Simulation summary

Calculations on the reaction in water of the OH⁻ anion with the silicon nitride model compound Si(NH2)2(OH)-NHSiH3 to break the Si–N bond (with 4 extra explicit water molecules and 1 M etchant, via an associative route) with r2SCAN-D4/SMD//B3LYP-D4 (remark: this method missed its lab check; in ωB97M-V/SMD it lies below a neighboring minimum, so is no barrier from that side) yield a relative Gibbs energy of the third transition state (hydrogen transfer, 25 °C, separated reactants = 0) of 27.6 kJ mol⁻¹, a ΔG(TS4) vs. separated reactants (H transfer, 25 °C) of 24.7 kJ mol⁻¹ and a free energy of the fifth transition state (hydrogen transfer) with respect to the isolated reactants at 25 °C of 13.2 kJ mol⁻¹. With LC-ωPBE-D3(BJ)/SMD//B3LYP-D4, we obtain for the aqueous cleavage of the In-P bond of In(OH)2(H2O)-PH2 (a cluster model of InP) by HF (6 further explicit waters, etchant at 1 mol/L, a path on which the metal first binds the new group) (remark: this method missed its lab check; no saddle was found, so a constrained structure stands in for it; includes the metal's uptake of water; the metal may hold too few waters) a G_rel of the 3rd TS (In-P bond-breaking step, T = 25 °C, zero at isolated reactants) of -5.8 kJ mol⁻¹. With ωB97M-V/SMD//B3LYP-D4, we obtain for Ga-As bond breaking by HCl(aq) in GaAs modeled as a Ga(OH)2(H2O)-AsH2 cluster (3 additional explicit water molecules, 1 M preassociated etchant, incoming ligand binds to the metal first) (remark: this method missed its lab check; in ωB97M-V/SMD it lies below a neighboring minimum, so is no barrier from that side; includes the metal's uptake of water; the metal may hold too few waters) a G_rel of the 3rd TS (Ga-As bond-breaking step, T = 25 °C, zero at isolated reactants) of -21.2 kJ mol⁻¹. Calculations on the Si–N scission reaction between F⁻ and a water-solvated silicon nitride cluster (Si(OH)3-NHSiH3) (with 2 extra explicit water molecules and 1 M etchant, via an associative route) with r2SCAN-D4/SMD//B3LYP-D4 (remark: this method missed its lab check; in ωB97M-V/SMD it lies below a neighboring minimum, so is no barrier from that side) yield a relative Gibbs energy of the third transition state (hydrogen transfer, 25 °C, separated reactants = 0) of 35.4 kJ mol⁻¹ and a G(TS4) − G(separated reactants) for Si-N cleavage at 25 °C of 27.9 kJ mol⁻¹. With PBE0-D3(BJ)/SMD//B3LYP-D4, we obtain for H2PO4⁻-assisted hydrolysis of the Si–O bond in Si(OSiH3)3-OH (SiO2 cluster model) in aqueous solution (with 3 extra explicit water molecules and 1 M etchant, via an associative route) (remark: this method missed its lab check; in ωB97M-V/SMD it lies below a neighboring minimum, so is no barrier from that side) a relative Gibbs energy of the third transition state (hydrogen transfer, 25 °C, separated reactants = 0) of 53.0 kJ mol⁻¹. Calculations on Ge-Ge bond cleavage by HF in the germanium cluster model Ge(GeH3)(OH)2-GeH3 in water (with 6 extra explicit water molecules and 1 M etchant, via an associative route) with ωB97M-V/C-PCM//B3LYP-D4 (remark: this method missed its lab check; in ωB97M-V/SMD it lies below a neighboring minimum, so is no barrier from that side) yield a relative Gibbs energy of the third transition state (hydrogen transfer, 25 °C, separated reactants = 0) of 120.1 kJ mol⁻¹. With PBE0-D3(BJ)/SMD//B3LYP-D4, we obtain for Hf-O bond breaking by HF(aq) in HfO2 modeled as a Hf(OH)3-OHf(OH)3 cluster (no extra explicit H2O, [etchant] = 1 M, pathway where the new group coordinates to the metal first) (remark: this method missed its lab check; in ωB97M-V/SMD it lies below a neighboring minimum, so is no barrier from that side; includes the metal's uptake of water; the metal may hold too few waters; forms with a further bridge, which can be much lower, were left out) a G_rel of the 3rd TS (Hf-O bond-breaking step, T = 25 °C, zero at isolated reactants) of -22.5 kJ mol⁻¹. With PBE0-D3(BJ)/SMD//B3LYP-D4, we obtain for aq. H2O2 oxidation of Ge(SiH3)(OH)2-SiH3 (Ge-Si bond, SiGe cluster model) (stepwise oxidative pathway, 1 M etchant, 6 added explicit waters) (remark: this method missed its lab check; no saddle was found, so a constrained structure stands in for it) a G_rel of the 3rd TS (Ge-Si bond-breaking step, T = 25 °C, zero at isolated reactants) of 62.6 kJ mol⁻¹. With ωB97M-V/C-PCM//B3LYP-D4, we obtain for Si-C bond breaking by acid hydrolysis (H3O⁺, aqueous) in the Si(OH)3-CH3 cluster model of a low-dielectric-constant organosilicate (1 further explicit water, etchant at 1 mol/L, dissociative path) (remark: this method missed its lab check; no saddle was found, so a constrained structure stands in for it; with so few waters the separated reactants lie too high, so the etchant seems too reactive) a free energy of the third transition state (Si–O bond forming, hydrogen transfer) with respect to the isolated reactants at 25 °C of 140.2 kJ mol⁻¹. Calculations on Ti–O bond cleavage by F⁻ in the titanium silicate cluster model Ti(OSiH3)2(OH)-OSiH3 in aqueous solution (extra explicit waters: 3, etchant: 1 M, path: new group binds to the metal first) with r2SCAN-D4/SMD//B3LYP-D4 (remark: this method missed its lab check; the vibrations don't confirm a saddle; includes the metal's uptake of water; the metal may hold too few waters; forms with a further bridge, which can be much lower, were left out) yield a G_rel of the 3rd TS (Ti-O bond-breaking step, T = 25 °C, zero at isolated reactants) of 16.0 kJ mol⁻¹. With PBE0-D3(BJ)/SMD//B3LYP-D4, we obtain for Si-O bond breaking by HF(aq) in SiO2 modeled as a SiF3-OSiH3 cluster (with 4 extra explicit water molecules and 1 M etchant, via an associative route) (remark: this method missed its lab check; in ωB97M-V/SMD it lies below a neighboring minimum, so is no barrier from that side) a relative Gibbs energy of the third transition state (hydrogen transfer, 25 °C, separated reactants = 0) of 10.2 kJ mol⁻¹. With ωB97M-V/C-PCM//B3LYP-D4, we obtain for In-As bond breaking by HCl(aq) in InAs modeled as an In(OH)2(H2O)-AsH2 cluster (3 additional explicit water molecules, 1 M preassociated etchant, incoming ligand binds to the metal first) (remark: this method missed its lab check; in ωB97M-V/SMD it lies below a neighboring minimum, so is no barrier from that side; includes the metal's uptake of water; the metal may hold too few waters) a G_rel of the 3rd TS (In-As bond-breaking step, T = 25 °C, zero at isolated reactants) of -39.4 kJ mol⁻¹. Calculations on the aqueous Si-Si cleavage reaction between HF and the Si(OH)3-Si(SiH3)3 cluster model of silicon (with 3 extra explicit water molecules and 1 M etchant, via an associative route) with ωB97M-V/SMD//B3LYP-D4 (remark: this method missed its lab check; in ωB97M-V/SMD it lies below a neighboring minimum, so is no barrier from that side) yield a relative Gibbs energy of the third transition state (hydrogen transfer, 25 °C, separated reactants = 0) of 26.0 kJ mol⁻¹. Calculations on the Si-N cleavage reaction in the SiN_x wet etch by aqueous HF (model cluster Si(NHSiH3)F2-NHSiH3) (with 3 extra explicit water molecules and 1 M etchant, via an associative route) with ωB97M-V/SMD//B3LYP-D4 (remark: this method missed its lab check) yield a Gibbs free energy of TS3 (Si-O bond formation) relative to the separated reactants at 25 °C of 9.1 kJ mol⁻¹ and an Int3 adduct free energy vs. free reactants (25 °C) of -7.0 kJ mol⁻¹. Calculations on F⁻-induced Si-N bond cleavage of Si(NH2)2-NH within the Si(NH2)2NH(SiH2NH)3 ring in aqueous solution, modelling silicon nitride (with 3 extra explicit water molecules and 1 M etchant, via an associative route) with r2SCAN-D4/SMD//B3LYP-D4 (remark: this method missed its lab check) yield a G_rel of the 3rd TS (Si-N bond-breaking step, T = 25 °C, zero at isolated reactants) of 74.8 kJ mol⁻¹ and a Gibbs free energy of the product complex relative to the separated reactants at 25 °C of -7.0 kJ mol⁻¹. Calculations on Zr–O bond cleavage by F⁻ in the zirconium silicate cluster model ZrF3-OSi(OH)3 in aqueous solution (extra explicit waters: 3, etchant: 1 M, path: new group binds to the metal first) with PBE0-D3(BJ)/SMD//B3LYP-D4 (remark: this method missed its lab check; no saddle was found, so a constrained structure stands in for it; includes the metal's uptake of water; the metal may hold too few waters; forms with a further bridge, which can be much lower, were left out) yield a G_rel of the 3rd TS (Zr-O bond-breaking step, T = 25 °C, zero at isolated reactants) of -51.0 kJ mol⁻¹.